Calculated properties

Interstitial H (charge +1; 0.5 Å into the amorphous SiO2 from the interface; nearest its centre are H at 0.0 Å, Si at 1.5 Å and O at 2.4 Å) in a stack of compressively strained SiO2/Si(001) (1.5% biaxial) was studied in PBEsol on HSE06 geometries (remark: atoms' shifts narrowly missed their lab check; one small model of the interface; includes a wider rearrangement of the stack), where its defect-induced initial-state ΔEB(Si 2p) for one atom at a distance of 3.0 Å from the defect center equals 0.94 eV, its defect-induced initial-state ΔEB(Si 2p) for one atom at a distance of 3.1 Å from the defect center equals 1.42 eV, its defect-induced initial-state ΔEB(O 1s) for one atom at a distance of 3.1 Å from the defect center equals 0.32 eV, its initial-state contribution to the defect-induced Si 2p binding-energy shift ΔEB, averaged over 2 atoms at a distance of 3.2 Å from the defect center equals 0.34 eV, its defect-induced initial-state ΔEB(O 1s) for one atom at a distance of 3.4 Å from the defect center equals 0.32 eV and its defect-induced initial-state ΔEB(Si 2p) for one atom at a distance of 3.4 Å from the defect center equals 0.36 eV.